| formula | space group | method | energy of formation [eV per atom] |
|---|---|---|---|
| Mg2Cd4TeSe5 | P1 | HSE06 hybrid DFT | -0.92 |